## TaI* → Ta* + I* on Al-terminated Al3Ta(110) with 17.2 Al/nm² preadsorbed, A = 1.4 nm²
r²SCAN+rVV10//rev-vdW-DF2 results
remark: the same calculation in rev-vdW-DF2 missed its lab check on clean surfaces' barriers; the barrier may be far too high, as the path may not begin at the reactant's lowest pose; the surface itself rearranges; only an estimate, as no saddle converged; the top lies below the separated reactants or products
transition-state energy relative to that on the clean surface, both referenced to the gas phase: -0.23 eV

## gas-phase addition MoO2(acac)2 + HI → MoO(acac)2(OH)I, acac: acetylacetonate
PBE0-D3(BJ)//ωB97X-D3(BJ) results
remark: not checked against measurements
298 K reaction enthalpy: 18.1 kJ mol⁻¹